- ScSb₂S₄Br in C2/m, No. 12: r2SCAN+rVV10 electric field gradient Vzz at Sc -1.50 ×10²¹ V/m², (Vxx − Vyy)/Vzz at the Sc site 0.80, magnitude of e²qQ/h at the Sc site 7.96 MHz, position of the highest-frequency peak in the scandium NQR spectrum 1.59 MHz, electric field gradient Vzz at Br -7.38 ×10²¹ V/m², (Vxx − Vyy)/Vzz at the Br site 0.11
- Ga₂MnHf in P4/mmm, No. 123: DFT (r2SCAN) electric field gradient Vzz at Hf 7.55 ×10²¹ V/m², (Vxx − Vyy)/Vzz at the Hf site 0.31, magnitude of e²qQ/h at the Hf site 615 MHz, position of the highest-frequency peak in the hafnium NQR spectrum 131 MHz, electric field gradient Vzz at Mn 6.84 ×10²¹ V/m², (Vxx − Vyy)/Vzz at the Mn site 0.08
- GaIn₄Mg₃ in I4/mmm, No. 139: DFT (r2SCAN) electric field gradient Vzz at In 3.05 ×10²¹ V/m², (Vxx − Vyy)/Vzz at the In site 0.66, magnitude of e²qQ/h at the In site 56.9 MHz, position of the highest-frequency peak in the indium NQR spectrum 9.14 MHz, electric field gradient Vzz at Ga 1.50 ×10²¹ V/m², (Vxx − Vyy)/Vzz at the Ga site 0.01
- GeAsSe in Pnna: r2SCAN+rVV10 electric field gradient Vzz at As -14.0 ×10²¹ V/m², (Vxx − Vyy)/Vzz at the As site 0.49, magnitude of e²qQ/h at the As site 105 MHz, position of the highest-frequency peak in the arsenic NQR spectrum 54.5 MHz, electric field gradient Vzz at Se -36.7 ×10²¹ V/m², (Vxx − Vyy)/Vzz at the Se site 0.32
- C10H14Cl2N10O in P2/c: r2SCAN+rVV10 electric field gradient Vzz at O -11.6 ×10²¹ V/m², (Vxx − Vyy)/Vzz at the O site 0.94, magnitude of e²qQ/h at the O site 7.17 MHz, position of the highest-frequency peak in the oxygen NQR spectrum 1.91 MHz, electric field gradient Vzz at Cl 3.83 ×10²¹ V/m², (Vxx − Vyy)/Vzz at the Cl site 0.56
- CuKCl₂F in I4/mcm, No. 140: r2SCAN+U electric field gradient Vzz at F 18.0 ×10²¹ V/m², (Vxx − Vyy)/Vzz at the F site 0.00
- W₈V in I4/mmm, No. 139: DFT (r2SCAN) electric field gradient Vzz at V -0.27 ×10²¹ V/m², (Vxx − Vyy)/Vzz at the V site 0.00, magnitude of e²qQ/h at the V site 0.335 MHz, position of the highest-frequency peak in the vanadium NQR spectrum 0.072 MHz
- CuPdCaGe₂ in I4̄m2, No. 119: DFT (r2SCAN) electric field gradient Vzz at Ca -0.11 ×10²¹ V/m², (Vxx − Vyy)/Vzz at the Ca site 0.00, magnitude of e²qQ/h at the Ca site 0.105 MHz, position of the highest-frequency peak in the calcium NQR spectrum 0.023 MHz, electric field gradient Vzz at Pd 1.62 ×10²¹ V/m², (Vxx − Vyy)/Vzz at the Pd site 0.00